Simulation summary

amorphous InGaZnO4 of low density (5.53 g/cm³), In atom (bonded to 5 O; 2.62 Å from the defect) at interstitial H (charge +1; as a hydroxyl; nearest metals In at 2.6 Å, In at 2.6 Å, Ga at 2.8 Å, Zn at 3.1 Å and In at 3.1 Å) by LAK on r²SCAN geometries (remark: such values missed their lab check, which had only other elements; a learned potential made the glass; includes a lasting rearrangement of the glass) -> quadrupole coupling C_Q of ¹¹⁵In 279 MHz
c-silicon, substitutional antimony next to the oxygen interstitial, charge +1, C1 but nearly Cs symmetry, local vibrational mode: the 2nd highest of 2, mostly of atoms other than the defect's O by r2SCAN -> share of the mode's kinetic energy (on a Si 1.62 Å from the defect's O) 0.50, share of the mode's kinetic energy (on a Si 1.60 Å from the defect's O) 0.46
reaction AgCl(NH3)(g) + e⁻ → AgCl⁻(g) + NH3⁺(g) + e⁻ by PBE0-D3(BJ)//ωB97X-D3(BJ) (remark: not checked against measurements) -> thermochemical threshold energy at 0 K 9.73 eV
amorphous SiBCN with 8% H (modelled as Si28B24N54C8H10), reaction Si-N + H2O → Si-OH + H-N of one molecule with one Si-N bond, mean over 3 typical bonds by r²SCAN on r²SCAN+rVV10 geometries (remark: the same calculation in r2SCAN+rVV10 missed its lab check on reaction energies; the glass is a bond-switching model; this glass's gap and easiest reactions may be those of defects; many such bonds gave no path; at some sites the attacked bond doesn't fully break) -> reaction energy (from the free gas and the empty glass, negative if favourable) 1.03 eV
a-InGaZnO (In:Ga:Zn = 1:3:2), Ga atom (bonded to 4 O at 1.81 to 1.89 Å) (the higher in coupling of 2 such), defect-free, quenched sample 7 by HSE06 on r²SCAN geometries (remark: such values missed their lab check; a learned potential made the glass; the sign means little, as η is near 1) -> quadrupole coupling C_Q of ⁷¹Ga 14.7 MHz
bare Ru(0001), reaction HfCp(OMe)3 → C8H13HfO3* + H* (by C-H scission; HfCp(OMe)3 = (cyclopentadienyl)trimethoxohafnium) at a full inhibitor layer of butanethiol (bound by BuSH → C4H9S* + ½ H2; 5.7 per nm²), less one molecule per cell,, 1.57 nm² cell by optB88-vdW//r²SCAN+rVV10 (remark: not checked against measurements) -> reaction energy (from the separated reactants to the adsorbed products) -0.03 eV
clean (110) surface of tungsten, O atom (bonded to H and C, and to W of the surface) of intact adsorbed EtOH, coverage 0.88 per nm² by RPBE ΔSCF on r²SCAN+rVV10 geometries (remark: not checked against measurements) -> core-level O 1s binding-energy shift (relative to O bonded to H and C in gaseous EtOH, after adding the adsorbate-free surface's work function) -0.52 eV
calcium and tantalum co-doped AlN, rocksalt phase, at 8.33% and 4.17% of the cation sites, respectively, stress-free, one quasi-random Al42Ca4Ta2N48 cell by r²SCAN+rVV10 (remark: not checked against measurements) -> lattice constant a 4.139 Å